v2-sregTM predicts that Pt4CrV (space group Pmmm) (+3% strain applied along the [010] axis) has a mean density of states in a window of roughly ±0.2 eV centred on EF of 0.775 states/eV per atom, a spin polarisation in the vicinity of the Fermi level of 18.80 % and a maximum site-projected spin moment of 2.281 Bohr magnetons.